Nb$_5$Pt$_4$Cu in P4/mmm by rMS-RPBEl → electronic density of states near the Fermi level (within about 0.4 eV) 0.707 states/eV per atom